Calculated properties

| compound | case | theory | remark | minimum S-Ga distance between adsorbate S and surface Ga [Å] | largest change in S-H bond length on adsorption [Å] |
|---|---|---|---|---|---|
| EtSH adsorbed on GaN(0001), with H on three in four of the top Ga atoms | coverage 0.95 per nm², intact | r²SCAN+rVV10 | the slab has an unscreened polarization field | 2.46 | 0.016 |